First-principles data

formula; space group; functional; magnetic moment [μB per atom]
FePtNiGa; F-43m; r2SCAN; 0.88